Simulation summary

When orthorhombic MgScSnZr5 (space group Amm2, #38) is calculated with AM05 (remark: doubtful: it includes the strain energy of another functional's geometry), the energy of mixing ΔE_mix (reference states: MgZr6Sn and MgSc6Sn, both in space group P-6m2) is 13.93 meV/atom.